Relaxed structures from a DFT study of Au on Ge's site in Ge (Fd-3m); at the measured lattice

They can include metastable forms, forms that only their symmetry keeps from distorting, and reference structures, such as a clean host or a free molecule. Many lattices were held, and may come from another functional. Learned potentials proposed many of the starting structures, and made any amorphous part.

A supercell with the defect (1 Au and 215 Ge atoms, net moment 1 μB), relaxed in HSE06:
216
Lattice="-16.9712 0.0001 0 -0.0001 16.9732 0 0 0 -16.9735" pbc="T T T"
Ge -16.209 12.066 -16.386
Ge -16.268 0.712 -16.27
Ge -10.604 0.711 -16.264
Ge -4.954 0.711 -16.263
Ge -13.442 3.537 -16.263
Ge -7.792 3.522 -16.26
Ge -2.126 3.538 -16.261
Ge -4.996 6.319 -16.25
Ge -16.276 6.373 -16.258
Ge -10.602 6.361 -16.263
Ge -2.173 9.143 -16.266
Ge -13.426 9.187 -16.271
Ge -7.777 9.189 -16.26
Ge -10.601 12.019 -16.269
Ge -4.943 12.011 -16.259
Ge -7.777 14.845 -16.263
Ge -13.407 14.88 -16.266
Ge -2.129 14.86 -16.272
Ge -12.028 2.118 -14.853
Ge -0.709 2.125 -14.851
Ge -14.857 4.954 -14.852
Ge -14.887 10.597 -14.906
Ge -9.189 10.606 -14.85
Ge -12.022 13.434 -14.86
Ge -6.362 13.429 -14.853
Ge -0.718 13.394 -14.913
Ge -14.853 16.264 -14.86
Ge -9.196 16.26 -14.853
Ge -6.369 2.119 -14.846
Ge -9.194 4.945 -14.846
Ge -3.544 4.943 -14.844
Ge -12.014 7.777 -14.848
Ge -6.372 7.771 -14.843
Ge -0.763 7.751 -14.845
Ge -3.566 10.552 -14.844
Ge -3.538 16.272 -14.847
Ge -16.291 9.184 -13.466
Ge -13.454 12.021 -13.46
Ge -2.13 11.994 -13.467
Ge -16.266 14.83 -13.463
Ge -13.442 0.704 -13.435
Ge -7.781 0.699 -13.435
Ge -2.125 0.711 -13.432
Ge -16.27 3.537 -13.433
Ge -10.615 3.533 -13.435
Ge -4.956 3.529 -13.43
Ge -2.13 6.336 -13.414
Ge -13.443 6.366 -13.439
Ge -7.785 6.359 -13.429
Ge -10.603 9.191 -13.432
Ge -4.98 9.184 -13.413
Ge -7.778 12.017 -13.432
Ge -10.609 14.845 -13.434
Ge -4.949 14.844 -13.44
Ge -14.856 2.121 -12.025
Ge -9.196 2.118 -12.024
Ge -3.538 2.12 -12.014
Ge -6.365 4.949 -12.015
Ge -0.712 4.937 -12.008
Ge -12.029 4.951 -12.022
Ge -14.859 7.786 -12.036
Ge -9.193 7.777 -12.014
Ge -3.541 7.773 -12.022
Ge -12.031 10.602 -12.033
Ge -6.379 10.603 -12.007
Ge -0.709 10.606 -12.032
Ge -14.858 13.429 -12.032
Ge -9.194 13.431 -12.024
Ge -3.528 13.427 -12.037
Ge -12.025 16.262 -12.028
Ge -6.363 16.258 -12.023
Ge -0.714 16.255 -12.035
Ge -16.263 0.7 -10.612
Ge -10.61 0.704 -10.61
Ge -4.951 0.7 -10.604
Ge -13.442 3.536 -10.606
Ge -7.782 3.532 -10.604
Ge -2.125 3.531 -10.598
Ge -16.27 6.368 -10.613
Ge -10.614 6.364 -10.604
Ge -4.951 6.364 -10.599
Ge -13.444 9.194 -10.612
Ge -7.784 9.191 -10.597
Ge -2.125 9.19 -10.615
Ge -16.269 12.017 -10.611
Ge -10.614 12.023 -10.612
Ge -4.947 12.017 -10.614
Ge -13.438 14.849 -10.616
Ge -7.778 14.845 -10.607
Ge -2.121 14.843 -10.612
Ge -12.023 2.123 -9.198
Ge -6.363 2.12 -9.191
Ge -0.713 2.118 -9.192
Ge -14.853 4.958 -9.197
Ge -9.194 4.951 -9.191
Ge -3.536 4.952 -9.185
Ge -12.028 7.782 -9.195
Ge -6.362 7.779 -9.185
Ge -0.707 7.786 -9.195
Ge -14.854 10.609 -9.196
Ge -9.196 10.603 -9.192
Ge -3.528 10.608 -9.196
Ge -12.027 13.435 -9.2
Ge -6.357 13.435 -9.197
Ge -0.706 13.433 -9.196
Ge -14.852 16.261 -9.2
Ge -9.191 16.264 -9.199
Ge -3.533 16.259 -9.195
Ge -13.437 0.706 -7.787
Ge -7.778 0.705 -7.778
Ge -2.121 0.707 -7.785
Ge -16.263 3.544 -7.778
Ge -10.609 3.536 -7.778
Ge -4.951 3.537 -7.772
Ge -13.441 6.368 -7.777
Ge -7.777 6.364 -7.772
Ge -2.119 6.371 -7.773
Ge -16.268 9.197 -7.775
Ge -10.607 9.194 -7.785
Ge -4.944 9.196 -7.773
Ge -13.44 12.022 -7.781
Ge -7.771 12.024 -7.779
Ge -2.118 12.019 -7.775
Ge -16.265 14.847 -7.781
Ge -4.946 14.846 -7.778
Ge -10.609 14.851 -7.787
Ge -14.848 2.126 -6.373
Ge -9.189 2.125 -6.365
Ge -3.531 2.125 -6.367
Ge -12.021 4.958 -6.368
Ge -6.361 4.954 -6.359
Ge -0.71 4.962 -6.355
Ge -14.852 7.786 -6.359
Ge -9.19 7.784 -6.368
Ge -3.528 7.787 -6.352
Ge -12.012 10.614 -6.375
Ge -6.355 10.605 -6.357
Ge -0.704 10.611 -6.358
Ge -14.849 13.438 -6.364
Ge -9.189 13.439 -6.373
Ge -3.529 13.435 -6.359
Ge -12.019 16.269 -6.374
Ge -6.357 16.266 -6.368
Ge -0.702 16.275 -6.375
Ge -16.264 0.714 -4.956
Ge -10.607 0.709 -4.955
Ge -4.948 0.712 -4.952
Ge -13.435 3.539 -4.958
Ge -10.601 6.366 -4.952
Ge -13.416 9.195 -4.966
Ge -10.6 12.023 -4.956
Ge -13.432 14.855 -4.956
Ge -7.777 14.853 -4.958
Ge -2.12 14.87 -4.965
Ge -7.775 3.539 -4.947
Ge -2.122 3.542 -4.945
Ge -16.263 6.386 -4.924
Ge -4.946 6.369 -4.943
Ge -7.773 9.193 -4.945
Ge -2.11 9.207 -4.927
Ge -16.261 12.026 -4.943
Ge -4.933 12.025 -4.928
Ge -14.823 10.613 -3.55
Ge -12.018 2.129 -3.541
Ge -6.358 2.127 -3.536
Ge -0.704 2.126 -3.539
Ge -14.849 4.949 -3.533
Ge -9.188 4.956 -3.536
Ge -3.532 4.957 -3.531
Ge -12.016 7.782 -3.539
Ge -6.359 7.783 -3.531
Ge -0.7 7.825 -3.475
Ge -9.188 10.611 -3.54
Ge -3.497 10.617 -3.48
Ge -12.004 13.448 -3.549
Ge -6.367 13.438 -3.535
Ge -0.706 13.461 -3.549
Ge -14.84 16.282 -3.548
Ge -9.186 16.27 -3.541
Ge -3.533 16.271 -3.539
Ge -13.433 0.715 -2.124
Ge -7.78 0.715 -2.125
Ge -2.122 0.713 -2.122
Ge -16.269 3.538 -2.117
Ge -10.6 3.534 -2.125
Ge -4.95 3.541 -2.116
Ge -13.421 6.351 -2.128
Ge -7.774 6.364 -2.115
Ge -2.129 6.379 -2.099
Ge -16.183 9.243 -2.083
Ge -10.6 9.193 -2.122
Ge -4.938 9.186 -2.099
Ge -13.412 12.032 -2.141
Ge -7.776 12.017 -2.117
Ge -2.08 12.096 -2.087
Ge -16.255 14.872 -2.141
Ge -10.599 14.855 -2.124
Ge -4.965 14.866 -2.128
Ge -14.848 2.126 -0.711
Ge -9.197 2.118 -0.704
Ge -3.535 2.125 -0.705
Ge -12.013 4.943 -0.701
Ge -6.388 4.926 -0.703
Ge -0.709 4.955 -0.701
Ge -3.588 7.728 -0.66
Ge -14.831 7.76 -0.701
Ge -9.188 7.779 -0.705
Ge -12.018 10.611 -0.714
Ge -6.361 10.607 -0.701
Au -0.759 10.556 -0.661
Ge -9.189 13.439 -0.711
Ge -14.795 13.491 -0.747
Ge -3.556 13.455 -0.702
Ge -12.006 16.281 -0.718
Ge -6.371 16.274 -0.701
Ge -0.704 16.268 -0.715

A supercell with the defect (1 Au and 215 Ge atoms, net moment 3 μB), relaxed in HSE06:
216
Lattice="-16.9712 0.0001 0 -0.0001 16.9732 0 0 0 -16.9735" pbc="T T T"
Ge -16.267 0.705 -16.265
Ge -10.604 0.711 -16.265
Ge -4.951 0.709 -16.265
Ge -13.437 3.533 -16.265
Ge -7.779 3.535 -16.265
Ge -2.121 3.537 -16.266
Ge -16.262 6.367 -16.267
Ge -10.606 6.364 -16.265
Ge -4.955 6.359 -16.267
Ge -13.441 9.195 -16.265
Ge -7.778 9.194 -16.267
Ge -2.131 9.184 -16.257
Ge -10.61 12.02 -16.265
Ge -4.949 12.025 -16.269
Ge -2.121 14.846 -16.266
Ge -13.429 14.858 -16.264
Ge -7.782 14.85 -16.265
Ge -16.249 12.039 -16.237
Ge -12.018 2.123 -14.851
Ge -6.362 2.125 -14.852
Ge -0.706 2.123 -14.853
Ge -14.849 4.951 -14.852
Ge -9.189 4.952 -14.852
Ge -3.533 4.955 -14.854
Ge -12.021 7.781 -14.853
Ge -6.36 7.782 -14.855
Ge -9.191 10.609 -14.853
Ge -3.539 10.613 -14.85
Ge -12.019 13.439 -14.851
Ge -6.364 13.438 -14.853
Ge -14.848 16.268 -14.851
Ge -9.191 16.269 -14.851
Ge -3.534 16.266 -14.854
Ge -0.703 7.778 -14.848
Ge -14.843 10.612 -14.845
Ge -0.705 13.444 -14.844
Ge -13.434 0.709 -13.434
Ge -7.777 0.708 -13.437
Ge -2.123 0.708 -13.436
Ge -16.265 3.535 -13.436
Ge -10.606 3.537 -13.437
Ge -4.949 3.539 -13.438
Ge -13.437 6.366 -13.438
Ge -7.776 6.365 -13.438
Ge -2.12 6.36 -13.432
Ge -16.26 9.197 -13.438
Ge -10.606 9.192 -13.436
Ge -4.956 9.194 -13.432
Ge -13.427 12.028 -13.427
Ge -7.779 12.021 -13.437
Ge -2.12 12.025 -13.439
Ge -4.949 14.85 -13.438
Ge -16.259 14.86 -13.427
Ge -10.606 14.853 -13.434
Ge -14.849 2.124 -12.022
Ge -9.192 2.123 -12.023
Ge -3.536 2.125 -12.024
Ge -0.705 4.946 -12.018
Ge -12.02 4.952 -12.025
Ge -6.362 4.952 -12.025
Ge -14.849 7.78 -12.022
Ge -9.189 7.779 -12.025
Ge -3.533 7.782 -12.027
Ge -12.014 10.605 -12.017
Ge -6.368 10.61 -12.019
Ge -0.705 10.61 -12.026
Ge -14.848 13.438 -12.017
Ge -9.19 13.437 -12.023
Ge -3.535 13.438 -12.023
Ge -12.021 16.266 -12.022
Ge -6.362 16.267 -12.025
Ge -0.71 16.273 -12.018
Ge -16.261 0.71 -10.601
Ge -10.607 0.707 -10.607
Ge -4.951 0.708 -10.609
Ge -13.434 3.536 -10.608
Ge -7.778 3.537 -10.609
Ge -2.123 3.535 -10.607
Ge -16.265 6.364 -10.607
Ge -10.606 6.364 -10.609
Ge -4.95 6.365 -10.611
Ge -13.436 9.193 -10.604
Ge -7.779 9.193 -10.608
Ge -2.121 9.194 -10.609
Ge -16.267 12.02 -10.604
Ge -10.604 12.025 -10.601
Ge -4.951 12.022 -10.608
Ge -13.434 14.853 -10.602
Ge -7.779 14.853 -10.608
Ge -2.123 14.851 -10.605
Ge -12.022 2.121 -9.193
Ge -6.364 2.123 -9.195
Ge -0.713 2.125 -9.197
Ge -14.849 4.95 -9.195
Ge -9.192 4.951 -9.195
Ge -3.536 4.952 -9.198
Ge -12.018 7.778 -9.195
Ge -6.363 7.779 -9.198
Ge -0.706 7.781 -9.195
Ge -14.849 10.609 -9.191
Ge -9.19 10.602 -9.197
Ge -3.534 10.609 -9.196
Ge -12.023 13.436 -9.189
Ge -6.365 13.438 -9.196
Ge -0.707 13.438 -9.192
Ge -14.851 16.265 -9.189
Ge -9.194 16.265 -9.193
Ge -3.537 16.269 -9.195
Ge -13.436 0.704 -7.776
Ge -7.78 0.707 -7.779
Ge -2.123 0.711 -7.783
Ge -16.262 3.529 -7.782
Ge -10.607 3.535 -7.779
Ge -4.95 3.537 -7.78
Ge -13.434 6.362 -7.78
Ge -7.778 6.364 -7.781
Ge -2.123 6.364 -7.781
Ge -16.267 9.193 -7.776
Ge -10.604 9.193 -7.783
Ge -4.951 9.192 -7.782
Ge -13.439 12.021 -7.773
Ge -7.786 12.025 -7.782
Ge -2.123 12.02 -7.777
Ge -16.267 14.848 -7.774
Ge -10.611 14.851 -7.776
Ge -4.953 14.853 -7.781
Ge -14.851 2.117 -6.363
Ge -9.193 2.121 -6.364
Ge -3.536 2.123 -6.368
Ge -12.022 4.95 -6.365
Ge -0.71 4.945 -6.372
Ge -6.362 4.953 -6.366
Ge -14.848 7.779 -6.366
Ge -9.192 7.778 -6.368
Ge -3.534 7.781 -6.366
Ge -12.016 10.607 -6.371
Ge -6.37 10.605 -6.372
Ge -0.707 10.609 -6.361
Ge -14.854 13.434 -6.359
Ge -9.198 13.436 -6.364
Ge -3.537 13.439 -6.367
Ge -12.025 16.263 -6.362
Ge -6.366 16.266 -6.365
Ge -0.708 16.271 -6.371
Ge -10.611 0.704 -4.95
Ge -4.953 0.709 -4.952
Ge -13.435 3.53 -4.951
Ge -7.779 3.536 -4.952
Ge -16.259 6.355 -4.958
Ge -10.606 6.362 -4.952
Ge -13.429 9.191 -4.957
Ge -7.783 9.192 -4.95
Ge -4.961 12.028 -4.96
Ge -7.785 14.853 -4.952
Ge -2.124 14.858 -4.957
Ge -16.267 0.701 -4.947
Ge -2.122 3.533 -4.949
Ge -4.949 6.366 -4.949
Ge -2.122 9.194 -4.946
Ge -16.268 12.02 -4.942
Ge -10.613 12.021 -4.947
Ge -13.44 14.847 -4.946
Ge -12.023 2.117 -3.535
Ge -6.364 2.124 -3.537
Ge -0.707 2.119 -3.536
Ge -14.849 4.945 -3.537
Ge -9.191 4.95 -3.536
Ge -3.535 4.951 -3.537
Ge -12.02 7.779 -3.538
Ge -6.365 7.78 -3.537
Ge -0.705 7.773 -3.543
Ge -14.85 10.599 -3.537
Ge -9.196 10.608 -3.537
Ge -3.544 10.611 -3.545
Ge -12.027 13.434 -3.533
Ge -6.37 13.438 -3.538
Ge -0.717 13.438 -3.536
Ge -14.853 16.261 -3.533
Ge -9.198 16.265 -3.535
Ge -3.536 16.268 -3.538
Ge -13.44 0.701 -2.12
Ge -7.786 0.71 -2.124
Ge -2.123 0.704 -2.119
Ge -16.267 3.532 -2.119
Ge -10.604 3.529 -2.124
Ge -4.951 3.535 -2.121
Ge -13.428 6.355 -2.126
Ge -7.78 6.364 -2.121
Ge -2.12 6.366 -2.123
Ge -16.25 9.166 -2.137
Ge -10.61 9.193 -2.119
Ge -4.949 9.196 -2.126
Ge -13.444 12.019 -2.118
Ge -7.783 12.02 -2.12
Ge -2.151 12.037 -2.138
Ge -16.267 14.843 -2.118
Ge -10.613 14.848 -2.119
Ge -4.96 14.86 -2.127
Ge -14.849 2.119 -0.707
Ge -9.189 2.125 -0.701
Ge -3.534 2.123 -0.708
Ge -12.014 4.945 -0.704
Ge -6.368 4.946 -0.71
Ge -0.705 4.953 -0.708
Ge -14.843 7.773 -0.709
Ge -9.192 7.781 -0.708
Ge -3.54 7.777 -0.712
Ge -12.025 10.609 -0.708
Ge -6.362 10.61 -0.71
Au -0.696 10.62 -0.718
Ge -14.849 13.438 -0.698
Ge -9.195 13.437 -0.707
Ge -3.543 13.444 -0.71
Ge -12.016 16.272 -0.707
Ge -6.37 16.273 -0.705
Ge -0.706 16.262 -0.708
